Crystal, Space group, Method, Remark, Energy of formation [eV per atom]
Al4AuCu, I422, PET-MAD-S 1.6 (machine-learned potential), -, -0.16
MgZnGeO4, Imma, MACE-MPA-0+D3(BJ) (machine-learned potential), -, -2.16
Mg2ZnSi, Amm2, HSE06, doubtful: it includes the strain energy of another functional's geometry, -0.04
Y4Si3GeO14, Pm, r2SCAN+rVV10, -, -3.38
GaAsSSe3, P1, PBEsol, -, -0.20
NbW2RuN4, P3m1, AM05, doubtful: it includes the strain energy of another functional's geometry, -0.34
HgCrF6, R-3, HSE06, -, -2.20
VTaCO, P-6m2, r2SCAN, -, -0.94
Hg2CuTi-type Ti2CoAl, -, r2SCAN, doubtful, -0.29
KCuH2, I-42d, MS1, -, -0.10
Sc2YAl2N5, R-3m, PBEsol, -, -1.60
Sn2GeSSe5, P3m1, r2SCAN+rVV10, -, -0.34
LaAgO2, P63/mmc, r2SCAN+D3(BJ)-ATM, -, -2.37
KNaIn2I2Br2, P2/m, HSE06, -, -1.16
Nb4InB2P, P-6m2, HSE06, -, -0.77
GaAlBNAs2, Cm, r2SCAN, -, -0.23
KLaTl2I6, R3, SCAN, doubtful: it includes the strain energy of another functional's geometry, -1.44
In3GaNAs3, Cm, HSE06, -, -0.08
TaWS3Te, P3m1, SCAN+rVV10, -, -0.80
Zr4S5Te3, P3m1, rVV10, -, -1.35
Hf3ZrN2S2, P3m1, PBEsol, -, -1.71
calcium magnesium oxide, P3121, HSE06, -, -2.71
PbZn4S3Se2, C2/m, PBEsol, -, -0.49
bismuth indate, Pnma, HSE06, -, -1.31